PBE run on PtPdSi in F-43m finished: volume = 15.8 Å³ per atom
r2SCAN run on K5NaS3 in P-62m finished: volume = 32.6 Å³ per atom
r2SCAN run on BaWO3 in Pm-3m finished: density of states within about 0.2 eV of the Fermi level = 0.337 states/eV per atom
PBEsol run on FeCuBC in Amm2 (remark: not the ground state) finished: density of states within about 0.2 eV of the Fermi level = 0.558 states/eV per atom, mean Fermi velocity = 2.583 10⁵ m/s, spin polarisation near the Fermi level = -22.34 %, largest spin moment on one atom = 1.062 μB